Computed values

harmonic transition-state theory on r2SCAN+rVV10//rev-vdW-DF2 run on reaction Al(C2H5)3* → Al(C2H5)2* + C2H5* on Al/Ni-terminated NiAl(110) precovered with 4.3 CO per nm², simulation cell of 0.94 nm² in the surface plane (remark: the same calculation in rev-vdW-DF2 missed its lab check on clean surfaces' barriers; may be too fast, as any rise to the separated fragments isn't counted) finished: common logarithm of the reaction probability per surface collision from the gas phase at 300 °C, layer blocking not included = 0.0
harmonic transition-state theory on optB88-vdW//rev-vdW-DF2 run on elementary step BH3* → BH2* + H* on Cl-covered Mo(110) with 5.3 preadsorbed Cl atoms per nm², simulation cell of 1.12 nm² in the surface plane (remark: the same calculation in rev-vdW-DF2 missed its lab check on clean surfaces' barriers; any barrier to entering the layer is left out) finished: common logarithm of the reaction probability per surface collision from the gas phase at 300 °C, layer blocking not included = 0.0
harmonic transition-state theory on optB88-vdW//rev-vdW-DF2 run on SiH3Cl* → SiH2Cl* + H* on F-precovered, Si-terminated tetragonal MoSi2(112) (14.5 F/nm²), simulation cell of 1.24 nm² in the surface plane (remark: the same calculation in rev-vdW-DF2 missed its lab check on clean surfaces' barriers; the layer has a lower arrangement that the search missed; the surface itself rearranges; the layer rearranges into a higher form than its reference, and a lower one may exist; may include a further rebuilding of the surface) finished: common logarithm of the reaction probability per surface collision from the gas phase at 300 °C, layer blocking not included = -12.0
harmonic transition-state theory on RPBE//rev-vdW-DF2 run on the reaction Ru(CH2CHCHCH2)(PhEt)* → Ru(cyclo[C(CHCH3)CHCHCHCHCH])(CH2CHCHCH2)* + H* on Ru(0001) precovered with 0.6 PhEt per nm², 1.59 nm² cell, PhEt: ethylbenzene (remark: may be too fast, as any rise to the separated fragments isn't counted) finished: common logarithm of the reaction probability per surface collision from the gas phase at 300 °C, layer blocking not included = -12.0
harmonic transition-state theory on RPBE//rev-vdW-DF2 run on the reaction Ir(acac)3* → Ir(CH3C(O)CC(CH3)O)(acac)2* + H* on Ir(111) precovered with 1.2 acac per nm², 1.61 nm² cell, acac: acetylacetonate (remark: any barrier to entering the layer is left out; may be too fast, as any rise to the separated fragments isn't counted) finished: common logarithm of the reaction probability per surface collision from the gas phase at 300 °C, layer blocking not included = -36.9
harmonic transition-state theory on RPBE//rev-vdW-DF2 run on the reaction SiHI3* → SiHI2* + I* on Si-terminated C49-TiSi2(021) (axes a < c < b) (remark: the saddle is mainly another motion than the bond's breaking) finished: log10 of the reaction probability per gas-surface collision at 300 °C = -10.7
harmonic transition-state theory on r2SCAN+rVV10//rev-vdW-DF2 run on the reaction CH3CH2OH* → CH3CH2O* + H* on Rh(111) precovered with 6.0 Cl per nm², 1.01 nm² cell (remark: the same calculation in rev-vdW-DF2 missed its lab check on clean surfaces' barriers; any barrier to entering the layer is left out; the slab's lower magnetic state isn't used) finished: common logarithm of the reaction probability per surface collision from the gas phase at 300 °C, layer blocking not included = -3.6
harmonic transition-state theory on rev-vdW-DF2 run on Al/Ir-terminated IrAl(110): AlH2(N(CH3)2)* -> AlH(N(CH3)2)* + H* (remark: this method missed its lab check on barriers) finished: log10 of the reaction probability per gas-surface collision at 300 °C = 0.0
harmonic transition-state theory on r2SCAN+rVV10//rev-vdW-DF2 run on the reaction SiH4* → SiH3* + H* on Co/Si-terminated CoSi(100) precovered with 20.5 Co per nm², 1.17 nm² cell (remark: the same calculation in rev-vdW-DF2 missed its lab check on clean surfaces' barriers; the energy of spin polarization is rev-vdW-DF2's; the barrier may be too low, as DFT didn't follow the whole path; the slab's lower magnetic state isn't used) finished: log10 of the reaction probability per gas-surface collision at 300 °C = 0.0
harmonic transition-state theory on optB88-vdW//rev-vdW-DF2 run on reaction Al(CH3CH(CH2)CH3)3* → Al(CH3CH(CH2)CH3)2* + CH3CH(CH2)CH3* on Al-terminated θ-CuAl2(001) precovered with 1.6 CH3CH(CH2)CH3 per nm², simulation cell of 1.83 nm² in the surface plane (remark: the same calculation in rev-vdW-DF2 missed its lab check on clean surfaces' barriers; counts from the reactant's rearranged layer; the top may be too high, as its layer is in a higher form than the reactant's; no saddle, as the path falls straight to the products; may be too fast, as any rise to the separated fragments isn't counted) finished: common logarithm of the reaction probability per surface collision from the gas phase at 300 °C, layer blocking not included = 0.0